DFT results

tetragonal SnLa2O (space group P4/nmm, no. 129) by r2SCAN meta-GGA → shear elastic modulus 31 GPa, E 81 GPa
cubic Mn4Cu3DyO12 (space group Im-3, no. 204) by r2SCAN meta-GGA → shear elastic modulus 115 GPa, E 297 GPa
trigonal Sb3Te2 (space group P-3m1, no. 164) by r²SCAN+rVV10 → shear elastic modulus 23 GPa, E 57 GPa
orthorhombic HgCu2SiS4 (space group Pmn2_1, no. 31) by r2SCAN meta-GGA → shear elastic modulus 30 GPa, E 81 GPa
LiScSiO4 (space group Pnma) by r2SCAN meta-GGA → shear elastic modulus 70 GPa, E 174 GPa
tetragonal Pt5Pd4 (space group I4/mmm, no. 139) by r²SCAN+rVV10 → shear elastic modulus 67 GPa, E 183 GPa
LaErO3 (space group Pnma) by r2SCAN meta-GGA → shear elastic modulus 72 GPa, E 186 GPa
monoclinic SnRbH (space group P2_1/m, no. 11) by r²SCAN+rVV10 → shear elastic modulus 8 GPa, E 21 GPa
CaMg14FeO16 (space group Pmmm) by r²SCAN+U → shear elastic modulus 122 GPa, E 291 GPa
Cr2F5 (space group C2/c) by r2SCAN meta-GGA → shear elastic modulus 33 GPa, E 81 GPa
Ca2SiSe4 (space group Pnma) by r²SCAN+rVV10 → shear elastic modulus 17 GPa, E 44 GPa
tetragonal HfLiON (space group I4_1md, no. 109) by r2SCAN meta-GGA → shear elastic modulus 102 GPa, E 251 GPa
cubic Rh7Ti4Si6 (space group Im-3m, no. 229) by r2SCAN meta-GGA → shear elastic modulus 99 GPa, E 256 GPa
Zr4AsTe5 (space group C2/m) by r2SCAN meta-GGA → shear elastic modulus 36 GPa, E 88 GPa
tetragonal Mg5Te4S (space group I-4m2, no. 119) by r²SCAN+rVV10 → shear elastic modulus 14 GPa, E 38 GPa
tetragonal Pt8Ru (space group I4/mmm, no. 139) by r2SCAN meta-GGA → shear elastic modulus 82 GPa, E 221 GPa